Simulation summary

Pt on the Mg site in rocksalt MgO (charge 0, spin 1, about Oh symmetry, nucleus: Pt with 6 O at 2.23 Å, part of the defect and with the most spin) was studied in PBEsol on HSE06 geometries (remark: transition-metal guests' couplings missed their lab check; much of the isotropic part may be the PAW potential's error; the orbital term is left out, and may be large), where its ¹⁹⁵Pt isotropic hyperfine constant equals -1080 MHz.
In diffusion via vacancies in CTa [#225] (substituting for C, as a complex with a vacant C site) was studied in DFT (r2SCAN) (remark: this method missed its lab check), where its diffusion activation energy at constant vacancy concentration equals 2.89 eV.
Within r2SCAN+rVV10, one N2 molecule in SnO2 with an amorphous structure (at one cell's bottleneck, in a ring of 5 Sn and 5 O atoms, centred 1.75 Å from the nearest atom of the undisturbed glass, closest contact N to O 2.25 Å) (remark: not checked against measurements; a learned potential made the glass; bonds of the glass change; for the intact gas, which may also react with the glass) is found to have an energy barrier for permeation from the gas phase to the highest saddle point on the most favourable path through the glass of 4.95 eV, a diffusion barrier (highest point on the lowest-barrier path through the glass, relative to the lowest-energy site) of 3.43 eV and a zero-point energy correction to the permeation barrier of 0.07 eV.
Within DD-r2SCAN, a pair made of Ge on the Si site and Ge on the Si site in β-N4Si3 (spin magnetic moments of 1 and 0 μB in charge states -1 and -2, respectively, metastable in charge state -2) (remark: one charge is never the lowest (negative U)) is found to have a ΔQ (-1/-2) of 2.72 amu^½ Å and a largest atom displacement on changing charge state, -1/-2 of 0.42 angstrom.
Within DFT (r2SCAN), a pair made of Si on the Ga site and In on the Ga site in wurtzite GaN [#186] (charge +1, atom: In with 4 N at 2.10 to 2.15 Å, part of the defect) is found to have a ground-state Bader charge of In of 1.55 e.
Within r2SCAN+rVV10//rev-vdW-DF2, the reaction Ni(acac)2* → Ni(acac)* + acac* on Ni/Si-terminated NiSi(111) precovered with 7.8 Ni per nm² (1.54 nm² cell, acac: acetylacetonate) (remark: the same calculation in rev-vdW-DF2 missed its lab check on clean surfaces' barriers; the surface itself rearranges; DFT didn't follow the whole path) is found to have a barrier height from the adsorbed reactant to the transition state of 1.24 eV and an E_TS − E(gas-phase reactant) of -2.13 eV.
Within CCSD(T)//ωB97X-D3(BJ), the gas-phase dissociative ionization e⁻ + TeMe(NiPr2) → Te(NiPr2) + CH3⁺ + 2 e⁻ (remark: not checked against measurements) is found to have a 0 K thermochemical threshold energy of 11.83 eV.
A C atom (in CH4GaO; bonded to 3 H and Ga) of the adsorbed product of the step O-GaMe2* + H2O → O-GaMe(OH)* + CH4 (earlier: GaMe3 binds at O-H and loses Me as CH4) on hydroxylated (010) face of beta-Ga2O3 bearing 5.8 terminal and 5.8 bridging OH groups per square nanometer (θ = 0.73 nm⁻²) was studied in PBEsol ΔSCF on r2SCAN+rVV10 geometries (remark: not checked against measurements; the product may have lower forms), where its C 1s binding energy shift with respect to C bound to 3 H and one Ga in gaseous trimethylgallium equals -0.20 eV.
An ordered monolayer of the phosphonic acid C18H39O3P (R-PO(OH)2 → RPO3H* + ½ H2, R = octadecyl) on pristine RuAl(110) (surface density 3.99 molecules per nm², 1 in each cell) was studied in r2SCAN+rVV10 on rev-vdW-DF2 geometries (remark: not checked against measurements; r2SCAN+rVV10's magnetism here may be an artefact), where its monolayer formation energy per molecule from the uncoated substrate and the vapor (negative values favorable) equals -3.42 eV and its work function of the unfunctionalized surface equals 4.80 eV.
O on the As site in zincblende AsGa [#216] (spin-polarized, total moment 1 μB at charge state 0 and 0 μB at charge state -1) was studied in DD-r2SCAN + one-dimensional multiphonon theory with HSE06 coupling (remark: one charge is never the lowest (negative U); one vibration describes it poorly; the carrier changes its orbital on the way; from an extrapolated curve; such values missed their lab check badly, and real capture can be far faster), where its hole-capture cross section of the -1 charge state at 300 K, direct multiphonon process equals 3.4e-14 cm².
Within LAK with a full core hole on r2SCAN geometries, an O atom (neighbours Ga at 1.84 Å (which has 4 O), Ga at 1.87 Å (5 O), Zn at 2.08 Å (4 O), Zn at 2.17 Å (5 O); 2.47 Å from the defect) at an O vacancy (charge +2; the missing O was bonded to 3 Ga; nearest metals Ga at 2.4 Å, Ga at 2.5 Å, Ga at 2.6 Å, Ga at 2.8 Å and Zn at 3.0 Å) in gallium zinc oxide (amorphous, 2 Ga per 1 Zn) (remark: such values missed their lab check; a learned potential made the glass; includes a lasting rearrangement of the glass) is found to have a ΔE_onset (O K-edge XAS, relative to the same atom without the defect) of 0.20 eV and an O K-edge XAS centroid shift vs. the same atom in the defect-free structure of -0.20 eV.
Te at a substitutional site in diamond (C) (defect charge -1, 1 unpaired spin, with off-site relaxation of Te) was studied in PBEsol (partly with r2SCAN force constants) + T-matrix (remark: not checked against measurements; leaves out scattering by the defect's spin or reorientation; from a small supercell, whose images affect the defect strongly), where its lowest resonant phonon-scattering frequency, sharp or broad, from the scattering phase shifts equals 5.2 THz.
the surface step CH3NC(CH3)NC* + O* → CH2NC(CH3)NC* + OH* on the (0001) face of cobalt was studied in harmonic transition-state theory on r2SCAN+rVV10//rev-vdW-DF2 (remark: the same calculation in rev-vdW-DF2 missed its lab check on barriers), where its log10(k_f/s⁻¹) at 200 °C, per site at unit coverages equals 1.4, its log10(k_f/s⁻¹) at 300 °C, per site at unit coverages equals 3.3, its log10(k_f/s⁻¹) at 400 °C, per site at unit coverages equals 4.6 and its log10 of the reverse reaction rate per site in s⁻¹ at unit coverages and 300 °C equals 2.4.
Within transition-state theory on rev-vdW-DF2//r2SCAN+rVV10, the reaction Y-O-H* + TiCl4 → Y-O-TiCl3* + HCl (next cycle's ligand exchange; following O-H* + YCp3 → O-Y(C5H5)2* + CpH and then O-Y(C5H5)2* + H2O → O-Y(C5H5)(OH)* + CpH and then O-Y(C5H5)(OH)* + H2O → O-Y(OH)2* + CpH; the grafted Y is bonded to three O and one OH of the surface) on α-cristobalite SiO2(101) slab with 4.9 single Si–OH groups per square nanometer of surface (in-plane supercell area of 1.63 nm²) (remark: r2SCAN+rVV10 missed its lab check on barriers; a surface group had already gained or lost an atom, unlike in the equation; the products lie above the transition state; the starting fragment isn't quite the equation's) is found to have a log10 k for the surface reaction of the adsorbed reactant (k in s⁻¹, 100 °C) of 4.5, a log10 k for the surface reaction of the adsorbed reactant (k in s⁻¹, 200 °C) of 6.2, a log10 k for the surface reaction of the adsorbed reactant (k in s⁻¹, 300 °C) of 7.4 and a log10 k for the surface reaction of the adsorbed reactant (k in s⁻¹, 400 °C) of 8.2.
Within binary-encounter-Bethe (BEB) theory on G0W0 levels//ωB97X-D3(BJ), gaseous Te(SMe)2 (name: bis(methanethiolato)tellurium) (remark: not checked against measurements) is found to have an electron energy at the ionization cross section maximum of 60 eV.
A Zn atom (bonded to 4 O at 1.90 to 2.04 Å) in a-InGaZnO (In:Ga:Zn = 1:1:2) (quenched structure 8, no defects) was studied in DFT (r2SCAN) (remark: such values missed their lab check; a learned potential made the glass), where its C_Q(⁶⁷Zn) equals -21.7 MHz and its quadrupolar asymmetry parameter η_Q equals 0.70.
Within rev-vdW-DF2, adsorbed MoOBr on the Si-terminated (110) surface of Mo3Si at a preadsorbed Si coverage of 17.7 atoms nm⁻² (in-plane cell area 1.35 nm²) (remark: this method missed its lab check on clean surfaces; the surface itself rearranges; the search may have missed a lower arrangement of the layer) is found to have an adsorption energy ΔE_ads (exothermic negative) of -5.27 eV and a weakening of adsorption relative to the clean surface (positive if weaker) of 0.00 eV.
Within ωB97M-V//r2SCAN+rVV10, the ligand transfer F* + AlCl(CH3)2 → CH3* + AlFCl(CH3), which hands CH3 to the added Zr atom (originally bonded to 6 F) on β-ZrF4(100) with one ZrF4 adunit (surface area of 1.54 nm² per cell) (remark: not checked against measurements) is found to have an E_ads of the reactant prior to reaction (more negative = stronger binding) of -1.62 eV and an E_rxn for the most stable form of the surface found, isolated reactants to isolated products of 0.43 eV.
a single Cl atom on a freestanding 1H-MoS2 monolayer with one S vacancy in the top surface was studied in RPBE-D3(0) on r2SCAN+rVV10 geometries (remark: barely checked against measurements), where its E_b (most stable site, vs. free atom, positive when bound) equals 2.83 eV, its formation energy at the deepest site with ½ Cl2 as reference equals -1.53 eV and its change in adsorption energy from the pristine sheet to the deepest site, negative if more strongly bound equals -1.98 eV.
Within B2GP-PLYP-D3(BJ)//ωB97X-D3(BJ), the gas-phase ion-pair formation e⁻ + PMe2(tBu) → PMe(tBu)⁺ + CH3⁻ + e⁻ (remark: not checked against measurements) is found to have a 0 K thermochemical threshold energy of 10.39 eV.
SiH3N(CH3)2 adsorbed on Si/Ti-terminated Ti5Si3(0001) was studied in RPBE//rev-vdW-DF2 (remark: the same calculation in rev-vdW-DF2 missed its lab check; the program warned about an electronic state), where its adsorption energy ΔE_ads (exothermic negative) equals -1.79 eV and its formation energy relative to CH4(g), NH3(g), SiH4(g) and H2(g) equals 0.34 eV.
Within LAK on r2SCAN geometries, an O atom (bonded to 1 In and 3 Zn; 2.79 Å from the defect) at interstitial H (charge +1; as a hydroxyl; nearest metals Zn at 2.3 Å, Zn at 2.5 Å, In at 2.6 Å, In at 2.9 Å and Zn at 2.9 Å) in amorphous In-Zn oxide (In:Zn = 1:3) (remark: such values missed their lab check; a learned potential made the glass; includes a lasting rearrangement of the glass) is found to have an electric quadrupole coupling constant C_Q of the O-17 nucleus of 2.22 MHz.
Within HISS, a vacancy on the B sublattice in cubic BN (spin-polarized, total moment 3 μB at charge state 0 and 2 μB at charge state -1) (remark: this method missed its lab check) is found to have an acceptor ionization energy (0/−) of 2.65 eV and an acceptor level (0/−) below E_c of 4.01 eV.
Within DFT (r2SCAN), an O atom (of a hydroxyl; neighbours Ga at 1.89 Å (which has 5 O), In at 2.10 Å (6 O), Zn at 2.27 Å (5 O); H at 0.990 Å; 0.99 Å from the defect) at interstitial H (charge +1; as a hydroxyl; nearest metals Ga at 2.4 Å, Ga at 2.5 Å, Ga at 2.6 Å, In at 2.8 Å and Zn at 2.8 Å) in amorphous In-Ga-Zn oxide (In:Ga:Zn = 2:3:1) (remark: not checked against measurements; a learned potential made the glass; without the cell's charged background, about 0.2 eV higher per unit of positive charge; with the core hole its sign may differ) is found to have a ΔE_B(O 1s, initial state) with respect to the pristine-film O average of 0.70 eV and a change in the atom's initial-state O 1s binding energy on introducing the defect of 0.73 eV.
A C atom (bonded to 2 H and 2 C) of intact adsorbed (3-aminopropyl)triethoxysilane on 1 ML H(fcc)/Ru(0001) (θ = 0.63 nm⁻²) was studied in RPBE ΔSCF on r2SCAN+rVV10 geometries (remark: its lab check passed, but had no case like this; at best metastable, as a reacted form is lower; the hole is probably overscreened in this small cell), where its C 1s BE (vs. E_F, one-point calibration to experiment) equals 285.34 eV.
A Hf atom (bonded to 6 O at 2.04 to 2.17 Å; 2.1 Å from the defect's centre; 1.6 Å into the monoclinic HfO2 from the interface) at an O vacancy (charge +2; 0.7 Å into the monoclinic HfO2 from the interface) in a stack of m-HfO2(001)/a-SiO2 heterostructure was studied in HSE06 ΔSCF (remark: atoms' shifts narrowly missed their lab check; one small model of the interface; the frozen core made Hf's shifts 21% too large in test molecules), where its E_B(Hf 4f, with defect) − E_B(Hf 4f, same atom without defect) equals 1.25 eV.
a layer of atomic F on the Si-terminated NiSi2(111) surface (5.9 F atoms/nm²) was studied in rev-vdW-DF2 (remark: this method missed its lab check on pure metals), where its mean adsorption energy per F atom, F taken from gaseous HF minus ½ H2, negative if exothermic equals -1.35 eV.
Within DFT (r2SCAN), the Co-Ti pair (Co on Cu's site and Ti on Cu's site) in Cu [Fm-3m] (108-site supercell, 3.60 Å apart, on lattice sites 3.57 Å apart, sharing 4 host neighbours) is found to have a d_min(Ti-Cu) of 2.56 angstrom and an offset Δr(Ti) from the lattice site of 0.01 angstrom.
Pd on the Al site in ordered AlSb0.5As0.5 [#115] (chemically ordered alloy, growth conditions giving the lowest formation energy, Δμ(Pd) = -1.36 eV, Δμ(Al) = -0.48 eV with respect to elemental Pd and Al) was studied in r2SCAN+rVV10 with HSE06 band edges (remark: the defect may not keep this charge in a larger cell; not checked against measurements), where its ΔE_f(q = +2) with the Fermi energy at the VBM equals 2.82 eV.
Within transition-state theory on r2SCAN+rVV10, a single Ta adatom on Au(111) under 3% of biaxial compression (remark: not checked against measurements; the adatom is only metastable, as it can enter the surface; the adatom is metastable, as it's lower once it enters or rearranges the surface; functionals disagree on its spin; the prefactor is assumed, and may be tenfold off; only a scale, as the barrier is under 3 kT) is found to have a rate constant k_ex(100 °C) per path for exchange with a surface atom of 4.2e+11 s⁻¹, a rate constant k_ex(250 °C) per path for exchange with a surface atom of 1.4e+12 s⁻¹ and a rate constant k_ex(400 °C) per path for exchange with a surface atom of 2.8e+12 s⁻¹.
The ligand transfer F* + Al(CH3)3 → CH3* + AlF(CH3)2, which hands CH3 to a top Hf atom (originally bonded to 6 F) on amorphous HfOF2 (1.39 nm² cell) was studied in transition-state theory on RPBE//r2SCAN+rVV10 (remark: r2SCAN+rVV10 missed its lab check on barriers; a higher saddle may lie on the way; one site of one small amorphous model; the barrier may be largely the molecule's release from another site), where its lg(r/s⁻¹) per free surface site at 250 °C, starting from the gas at a pressure of 1 Torr equals -5.6 and its lg(r/s⁻¹) per free surface site at 350 °C, starting from the gas at a pressure of 1 Torr equals -4.9.
An N atom (in C2H6N; bonded to 2 C, and to Hf of the surface) of the adsorbed product of the step HfCp(NMe2)3 → Hf(C5H5)(NMe2)2* + NMe2* on bare m-HfO2(-111) surface (θ = 0.76 nm⁻²) was studied in r2SCAN ΔSCF on r2SCAN+rVV10 geometries (remark: not checked against measurements; the product may have lower forms), where its nitrogen 1s core-electron binding-energy shift relative to N bonded to 2 C and Hf in gaseous HfCp(NMe2)3, averaged over 3 such atoms equals -0.75 eV, its initial state contribution to the N 1s XPS shift relative to N bonded to 2 C and Hf in HfCp(NMe2)3 vapour, mean of 3 such atoms equals 0.28 eV and its screening contribution to the N 1s binding-energy shift relative to N bonded to 2 C and Hf in cyclopentadienyltris(dimethylamido)hafnium vapour, averaged over 3 such atoms equals -1.03 eV.